According to DD-r2SCANH with spin-orbit coupling, Na2Cu2MgZnTe4 [Pm] has an excess of the smallest direct bandgap over the fundamental bandgap at the DD-r2SCANH level of 0.00 eV.
At the DD-r2SCANH with spin-orbit coupling level, Zn3OF4 [Cmcm, no. 63] shows an excess of the smallest direct bandgap over the fundamental bandgap at the DD-r2SCANH level of 0.11 eV.
According to DD-r2SCANH with spin-orbit coupling, Cu2Zn2Ge3I12 [P-1] has an excess of the smallest direct bandgap over the fundamental bandgap at the DD-r2SCANH level of 0.00 eV.
At the DD-r2SCANH with spin-orbit coupling level, Cs2AcF5 [Pnma] shows an excess of the smallest direct bandgap over the fundamental bandgap at the DD-r2SCANH level of 0.02 eV.
At the DD-r2SCANH with spin-orbit coupling level, Sc2AuAgO4 [P2/m, no. 10] shows an excess of the smallest direct bandgap over the fundamental bandgap at the DD-r2SCANH level of 0.03 eV.
At the DD-r2SCANH with spin-orbit coupling level, orthorhombic InS shows an excess of the smallest direct bandgap over the fundamental bandgap at the DD-r2SCANH level of 0.74 eV.
According to DD-r2SCANH with spin-orbit coupling, Sn2ZnHgP4 [I-42m, no. 121] has an excess of the smallest direct bandgap over the fundamental bandgap at the DD-r2SCANH level of 0.00 eV.
According to DD-r2SCANH with spin-orbit coupling, Hf2LuO5I [P2_1/c, no. 14] has an excess of the smallest direct bandgap over the fundamental bandgap at the DD-r2SCANH level of 0.08 eV.
At the DD-r2SCANH with spin-orbit coupling level, Lu16O23 [P1, no. 1] shows an excess of the smallest direct bandgap over the fundamental bandgap at the DD-r2SCANH level of 0.06 eV.
According to DD-r2SCANH with spin-orbit coupling, Zr5Sc2O13 [R3, no. 146] has an excess of the smallest direct bandgap over the fundamental bandgap at the DD-r2SCANH level of 0.11 eV.
According to DD-r2SCANH, Al5Si4C4N5 [P3m1, no. 156] has an excess of the smallest direct bandgap over the fundamental bandgap at the DD-r2SCANH level of 1.28 eV.
According to DD-r2SCANH with spin-orbit coupling, Be2Sn3Se3S3Cl4 [P-1] has an excess of the smallest direct bandgap over the fundamental bandgap at the DD-r2SCANH level of 0.32 eV.
According to DD-r2SCANH with spin-orbit coupling, ScCuS2 [P-3m1, no. 164] has an excess of the smallest direct bandgap over the fundamental bandgap at the DD-r2SCANH level of 0.32 eV.
At the DD-r2SCANH with spin-orbit coupling level, Lu2O3 [Ia-3] shows an excess of the smallest direct bandgap over the fundamental bandgap at the DD-r2SCANH level of 0.00 eV.
According to DD-r2SCANH with spin-orbit coupling, GaAsS4 [I-4, no. 82] has an excess of the smallest direct bandgap over the fundamental bandgap at the DD-r2SCANH level of 0.49 eV.
According to DD-r2SCANH with spin-orbit coupling, Zn2Hg2Se3S [C2, no. 5] has an excess of the smallest direct bandgap over the fundamental bandgap at the DD-r2SCANH level of 0.00 eV.